gallium arsenide, substitutional Sn impurity at the Ga site neighboring a substitutional Se impurity at the As site, charge 0, atom: As with 3 Ga at 2.42 to 2.44 Å and 1 Sn at 2.68 Å, 2.7 Å from the defect
functional: PBEsol ΔSCF on r2SCAN geometries
remark: such values missed their lab check; one k-point can split like atoms by about 0.3 eV
As 3d XPS chemical shift relative to the defect-free host: -0.20 eV